{"formula": "Hg4Se3S", "sg": "No. 8", "xc": "HSE", "remark": "doubtful: it includes the strain energy of another functional's geometry", "energy of mixing from HgSe and HgS in the P63mc structure [meV/atom]": 5.699}
{"formula": "BaCaBiBr", "sg": "No. 166", "case": "(10-11)-oriented surface, thickness t = 4.5 Å", "xc": "optB88-vdW", "ionization energy [eV]": 4.48}